Q: What does r2SCAN give for Ag7SeS2F2 (space group Imm2, #44)?
A: The average Bader volume of Ag is 20.5 Å^3, the average Bader volume of Se is 26.4 Å^3, the average Bader volume of S is 21.7 Å^3 and the average Bader volume of F is 13.6 Å^3.

Task: estimate the r2SCAN+rVV10 result for Y3AlSe6 (space group Cmc21, #36).
Answer: average Bader volume of Y 15.4 Å^3, average Bader volume of Al 6.3 Å^3 and average Bader volume of Se 34.2 Å^3

Task: estimate the r2SCAN+U result for Ba2LaCu3O6 (space group P4/mmm, #123).
Answer: average Bader volume of Ba 23.9 Å^3, average Bader volume of La 17.0 Å^3, average Bader volume of Cu 14.0 Å^3 and average Bader volume of O 12.7 Å^3

Task: estimate the r2SCAN result for HfTaMnFe (space group P4mm, #99).
Answer: average Bader volume of Hf 13.7 Å^3, average Bader volume of Ta 14.8 Å^3, average Bader volume of Mn 15.0 Å^3 and average Bader volume of Fe 15.5 Å^3

Task: estimate the r2SCAN result for Ca2Mg4Zn (space group R-3m, #166).
Answer: average Bader volume of Ca 16.5 Å^3, average Bader volume of Mg 26.3 Å^3 and average Bader volume of Zn 39.2 Å^3

Task: estimate the r2SCAN result for V6MnRh (space group Amm2, #38).
Answer: average Bader volume of V 11.5 Å^3, average Bader volume of Mn 14.8 Å^3 and average Bader volume of Rh 19.6 Å^3

Task: estimate the r2SCAN result for Sc3P2 (space group Pnma).
Answer: average Bader volume of Sc 12.6 Å^3 and average Bader volume of P 28.3 Å^3

Task: estimate the r2SCAN result for LaFeGa2 (space group Cmmm, #65).
Answer: average Bader volume of La 23.4 Å^3, average Bader volume of Fe 16.2 Å^3 and average Bader volume of Ga 22.2 Å^3

Task: estimate the r2SCAN result for Ag2GeF7 (space group C2/c, #15).
Answer: average Bader volume of Ag 18.6 Å^3, average Bader volume of Ge 5.4 Å^3 and average Bader volume of F 14.5 Å^3

Q: What does r2SCAN give for Na3PdRh3O8 (space group R-3m, #166)?
A: The average Bader volume of Na is 7.8 Å^3, the average Bader volume of Pd is 11.4 Å^3, the average Bader volume of Rh is 12.4 Å^3 and the average Bader volume of O is 12.4 Å^3.

Q: What does r2SCAN give for Zr6Bi2Te (space group Amm2, #38)?
A: The average Bader volume of Zr is 19.5 Å^3, the average Bader volume of Bi is 32.6 Å^3 and the average Bader volume of Te is 29.3 Å^3.

Q: What does r2SCAN+rVV10 give for ordered TcSe0.5S1.5 (space group P-1, #2)?
A: The average Bader volume of Tc is 12.5 Å^3, the average Bader volume of Se is 24.2 Å^3 and the average Bader volume of S is 21.4 Å^3.